Q: What does r2SCAN give for Zr at the Σ11 (113)[1$\bar{1}$0] STGB in bcc Mo (one solute atom per 0.99 nm²) (remark: not checked against measurements)?
A: The segregation energy to the free surface, referenced to a substitutional solute in bulk Mo, most favourable site on either fracture surface (negative favours segregation) is -1.05 eV.